Calculated properties

SiIOH* dissociating to OH* + SiI* on Mo/Si-terminated tetragonal MoSi2 (110) by optB88-vdW//rev-vdW-DF2 (remark: the same calculation in rev-vdW-DF2 missed its lab check) → activation barrier relative to the adsorbed reactant 0.93 eV
reaction of adsorbed CH3OH with adsorbed I to give adsorbed CH3O and adsorbed HI on Mo(110) pre-covered with 5.3 I atoms per nm², simulation cell of 1.12 nm² in the surface plane by optB88-vdW//rev-vdW-DF2 (remark: not checked against measurements; the layer rearranges into a higher form than its reference, and a lower one may exist) → ΔE of reaction with adsorbates at infinite separation 0.61 eV
Au (Fm-3m), Mo on Au's site by optB86b-vdW on r2SCAN geometries (remark: not checked against measurements) → E_sol(Mo) vs. bulk Mo 1.32 eV
the reaction SiH3CH3* → SiH2CH3* + H* on Si-terminated CoSi2(111) precovered with 5.4 CH3 per nm², 1.12 nm² cell by harmonic transition-state theory on optB88-vdW//rev-vdW-DF2 (remark: the same calculation in rev-vdW-DF2 missed its lab check on clean surfaces' barriers; the surface itself rearranges; DFT didn't follow the whole path) → log10 of the rate constant of the forward reaction in s⁻¹ at 200 °C 7.1, log10 of the rate constant of the forward reaction in s⁻¹ at 300 °C 7.9, log10 of the rate constant of the forward reaction in s⁻¹ at 400 °C 8.5, log10(k_rev/s⁻¹) at 300 °C, per site at unit coverages 2.2, log10 of the reactive sticking probability at 300 °C, assuming no blocking by the layer -3.3
the aqueous cleavage of the Sn-N bond of SnF3-NHSn(OH)3 (a cluster model of the oxidised surface of a nitride of Sn) by HF, 3 further explicit waters, etchant at 1 mol/L, a path on which the metal first binds the new group by PBE0-D3(BJ)/SMD//B3LYP-D4 (remark: this method missed its lab check; the change with temperature is unreliable; rough, as its top isn't a saddle; the metal has fewer neighbors than in many solids, so may react far more easily than its film; the metal may hold too few waters; ωB97M-V's barriers on metals are below measured ones; forms with a further bridge, which can be much lower, were left out) → log10 of the pseudo-first-order Eyring rate constant per bond in s⁻¹ at 80 °C and 1 mol/L etchant -1.3
Hf–O bond cleavage in HfF3-OHf(OH)3 (a cluster model of HfO2) by H3PO4 in aqueous solution, 1 M etchant, 3 more waters treated explicitly, bond from the metal to the incoming group forms first by LC-ωPBE-D3(BJ)/SMD//B3LYP-D4 (remark: this method missed its lab check; the change with temperature is unreliable; the metal has fewer neighbors than in many solids, so may react far more easily than its film; the metal may hold too few waters; ωB97M-V's barriers on metals are below measured ones; forms with a further bridge, which can be much lower, were left out) → log10 of the pseudo-first-order Eyring rate constant per bond in s⁻¹ at 80 °C and 1 mol/L etchant 5.2, log10 of the pseudo-first-order Eyring rate constant per bond in s⁻¹ at 160 °C and 1 mol/L etchant 6.6
α-cristobalite SiO2(101) surface with 4.9 single silanol groups per nm², N atom (in C10H26HfN3; bonded to 2 C and Hf; one of 2 alike) of the adsorbed product of the step O-Hf(NEt2)3* → O-Hf(NHEt)(NEt2)2* + CH2=CH2 (earlier: Hf(NEt2)4 binds at O-H and loses NEt2 as HNEt2), areal coverage of 0.61 per square nanometer by PBEsol ΔSCF on r2SCAN+rVV10 geometries (remark: not checked against measurements; the product may have lower forms) → N 1s BE shift from N bonded to 2 C and Hf in gas-phase TDEAH precursor 0.11 eV
(110) surface of MgF2, reaction Mg* + F* + NH3(g) → Mg(NH2)* + HF(g) at a top Mg atom (originally bonded to 5 F), lateral cell area of 1.58 nm² by RPBE//r2SCAN+rVV10 (remark: not checked against measurements; a state may be metastable) → reaction energy of the ligand's uptake 1.87 eV
fragmentation of surface-bound AlH(CH3)2 into surface-bound AlH(CH3) and CH3 on RhAl(110) with Al/Rh termination and a pre-existing Rh adlayer of 15.8 atoms nm⁻², simulation cell of 1.01 nm² in the surface plane by r2SCAN+rVV10//rev-vdW-DF2 (remark: the same calculation in rev-vdW-DF2 missed its lab check on clean surfaces' barriers; the barrier may be far too high, as the top wasn't joined to the reactant; no saddle, as the path falls straight to the products) → apparent barrier along the proposed path, referenced to the gas-phase reactant -3.30 eV
amorphous In-Zn oxide (In:Zn = 2:1), Zn atom (bonded to 3 O and 1 H; to 4 O without the defect; 1.82 Å from the defect) at interstitial H (charge -1; as H on metal; nearest metals In at 1.7 Å, Zn at 1.8 Å, In at 2.1 Å, In at 3.3 Å and In at 3.4 Å) by r2SCAN meta-GGA (remark: not checked against measurements; a learned potential made the glass; usually not the lowest form at this charge; without the cell's charged background, about 0.2 eV higher per unit of positive charge; with the core hole its sign may differ) → Zn 1s XPS binding energy shift (initial-state approximation) referenced to the mean of all Zn sites in the defect-free film 0.59 eV, initial-state contribution to the Zn 1s binding energy shift, referenced to the same atom with no defect present -0.03 eV
reaction AlH2(Me-amd)* → AlH2* + Me-amd* on Al-terminated NiAl(100), Me-amd: N,N'-dimethylacetamidinate by optB88-vdW//rev-vdW-DF2 (remark: the same calculation in rev-vdW-DF2 missed its lab check; the barrier may be far too high, as the path may not begin at the reactant's lowest pose) → activation barrier relative to the adsorbed reactant 0.86 eV, apparent activation energy relative to the gas-phase reactant -2.91 eV
interstitial H in amorphous InGaZnO4 of low density (5.53 g/cm³), charge +1, as a hydroxyl whose O is bonded to Zn at 1.96 Å, Ga at 2.10 Å, Zn at 2.40 Å, with the next O 2.2 Å from H by r2SCAN meta-GGA (remark: a learned potential made the glass; this method's wavenumbers just missed their lab check) → harmonic O-H stretching frequency 3603 cm⁻¹, O–H bond distance 0.973 Å, net charge on H by Bader partitioning 0.58 e
P21/c ZrO2 with 12.5% of the cations replaced by La and 6.25% by Mo, relaxed lattice parameters and positions (zero stress), one Zr26La4Mo2O64 SQS, no configurational averaging by r2SCAN+rVV10 (remark: the monoclinic phase is strongly distorted) → mean static relative permittivity at constant strain 31.9, smallest principal component of the clamped static dielectric tensor 20.1, median principal value of the static relative permittivity tensor, constant strain 32.5, largest eigenvalue of the static dielectric tensor at fixed strain 43.3
amorphous indium gallium zinc oxide with an atomic ratio of In:Ga:Zn = 1:1:4, O atom (bonded to 1 In, 2 Ga and 1 Zn at 1.91 to 2.28 Å), no defects, quench #6 by r2SCAN with semicore states (remark: such values missed their lab check; a learned potential made the glass) → electric quadrupole coupling constant C_Q of the O-17 nucleus 2.50 MHz
interface-adjacent O vacancy for o-HfO2(100) on a-SiO2, 0.3 Å from interface 1 on the o-HfO2 side, site with 2 Hf and 1 Si neighbours by TASK (remark: one site in one model; a metastable level in HSE06; includes a wider rearrangement of the stack; the same calculation in HSE06 missed its lab check) → trap energy above the o-HfO2 valence band maximum, +2/+1 transition 4.38 eV, trap energy above the o-HfO2 valence band maximum, +1/0 transition 2.38 eV
I adatom on Ir(111) with 2.5 Me-amd per nm² preadsorbed, 1.61 nm² cell, Me-amd: N,N'-dimethylacetamidinate by r2SCAN+rVV10//rev-vdW-DF2 (remark: the same calculation in rev-vdW-DF2 missed its lab check on clean surfaces) → adsorption energy E_ads (negative = bound) -3.17 eV
inward diffusion of F at the W(100) surface, 1.2 F atoms/nm², from its most stable site up to 2.15 Å deep to that 2.15 to 4.3 Å deep by RPBE + harmonic transition-state theory on rescaled rev-vdW-DF2 geometries and vibrations (remark: not checked against measurements) → log₁₀ k (T = 200 °C, k in s⁻¹) 3.0, log₁₀ k (T = 300 °C, k in s⁻¹) 4.6, log₁₀ k (T = 400 °C, k in s⁻¹) 5.6
amorphous indium gallium zinc oxide with an atomic ratio of In:Ga:Zn = 1:2:1, O atom (of those within 4 Å) whose 1s level changes most at an O vacancy (charge 0) by r2SCAN with half a core hole (remark: such values missed their lab check; a learned potential made the glass; some sites include a lasting rearrangement of the glass) → 1σ scatter in the centre of gravity of the oxygen K-edge absorption among 32 sites 0.30 eV, center of gravity of the O K-edge absorption between 528 and 548 eV, averaged over the 7 sites with 2 Ga and 1 Zn nearest neighbors (1 eV broadening, calibrated against the experimental ZnO peak) 539.13 eV, center of gravity of the O K-edge absorption between 528 and 548 eV, averaged over the 3 sites with 2 In and 1 Ga nearest neighbors (1 eV broadening, calibrated against the experimental ZnO peak) 538.58 eV, center of gravity of the O K-edge absorption between 528 and 548 eV, averaged over the 4 sites with 1 In and 2 Ga nearest neighbors (1 eV broadening, calibrated against the experimental ZnO peak) 538.99 eV, E_centroid (O K-edge XAS, 528–548 eV, 1 eV broadening, calibrated to expt. ZnO peak, avg. of the 9 sites bonded to 1 In + 1 Ga + 1 Zn) 538.90 eV, E_centroid (O K-edge XAS, 528–548 eV, 1 eV broadening, calibrated to expt. ZnO peak, avg. of the 3 sites bonded to 1 In + 1 Ga + 2 Zn) 538.88 eV
amorphous indium gallium zinc oxide with an atomic ratio of In:Ga:Zn = 2:3:1, O atom (bonded to 3 Ga; 2.97 Å from the defect) at an O vacancy (charge +2; the missing O was bonded to 1 In, 2 Ga and 1 Zn; nearest metals Zn at 2.2 Å, Ga at 2.3 Å, Ga at 2.3 Å, In at 2.5 Å and Ga at 3.3 Å) by r2SCAN meta-GGA (remark: not checked against measurements; a learned potential made the glass; includes a lasting rearrangement of the glass; without the cell's charged background, about 0.2 eV higher per unit of positive charge; with the core hole its sign may differ) → O 1s XPS binding energy shift (initial-state approximation) referenced to the mean of all O sites in the defect-free film 1.24 eV, initial-state contribution to the O 1s binding energy shift, referenced to the same atom with no defect present 0.42 eV
sinoite (disilicon dinitride oxide), P–C complex (P_Si–C_N), charge -1, spin 1/2, about C1 symmetry, nucleus: O with 1 Si at 1.63 Å and 1 P at 1.74 Å, 1.74 Å from the atom with the most spin by HSE06 hybrid DFT (remark: this charge is never the stable one) → ¹⁷O A-tensor eigenvalue of smallest magnitude -94.6 MHz, ¹⁷O HFC principal value Aii (second largest in magnitude) -96.5 MHz, ¹⁷O A-tensor eigenvalue of largest magnitude -172 MHz, A_iso^core(¹⁷O) 19.4 MHz
InGaZnO4:Sc (R3m) at a doping concentration of 7.7×10²⁰ cm⁻³ (6.25% of Ga replaced), periodically doped crystal, Ga and Zn segregated by layer, neutral dopants, cell held at the pristine r2SCAN size and shape, no spin-orbit interaction by LAK on r2SCAN geometries (remark: not checked against measurements) → ratio of free-carrier concentration in the host bands to dopant concentration 0.00
monoclinic hafnium oxide, Zr–C complex (Zr_Hf–C_O), charge +1, spin 1/2, on the O site with 3 Hf at a mean 2.08 Å, about C1 symmetry, nucleus: O with 2 Hf at 2.04 to 2.13 Å and 1 Zr at 2.10 Å, 2.74 Å from the atom with the most spin by r2SCAN on HSE06 geometries (remark: in a test radical the isotropic part was over 25% off the all-electron value) → a_iso(¹⁷O) -8.87 MHz, A_dip(¹⁷O) (A∥ = A_iso + 2A_dip) -4.32 MHz
gaseous Fe(CO)4(PF3), name: tetracarbonyl(trifluorophosphine)iron by ωB97M-V//ωB97X-D3(BJ) (remark: the ion is at best metastable) → contribution of carbon 2p atomic orbitals to the molecular orbital holding the excess electron in the relaxed anion 33 %, contribution of iron 3d atomic orbitals to the molecular orbital holding the excess electron in the relaxed anion 31 %, contribution of oxygen 2p atomic orbitals to the molecular orbital holding the excess electron in the relaxed anion 19 %, contribution of carbon 2s atomic orbitals to the molecular orbital holding the excess electron in the relaxed anion 10 %, added-electron orbital character not attributable to occupied free-atom shells (geometry-optimized anion) 4 %, root-mean-square (RMS) radius of the orbital occupied by the extra electron in the geometry-optimized anion 1.8 Å
amorphous indium gallium zinc oxide with an atomic ratio of In:Ga:Zn = 3:1:1, Ga atom (bonded to 4 O at 1.83 to 1.97 Å), no defects, quench #5 by LAK on r2SCAN geometries (remark: such values missed their lab check; a learned potential made the glass) → ⁷¹Ga NMR quadrupolar coupling parameter C_Q 23.4 MHz